Calculated properties

Q: What does r²SCAN+rVV10 on rev-vdW-DF2 geometries give for an ordered monolayer of the amine C10H6F17N (R-NH2 → RNH2*, R = 1H,1H,2H,2H-perfluorodecyl) on unpassivated (110) face of rutile-structured TiO2 (remark: not checked against measurements; sensitive to the slab's thickness; a small difference, which magnifies errors)?
A: The ΔE per added molecule (2.09 → 2.61 molecules/nm², ΔE < 0 favorable) is -2.3 eV and the ΔE per added molecule (2.61 → 3.49 molecules/nm², ΔE < 0 favorable) is -1.4 eV.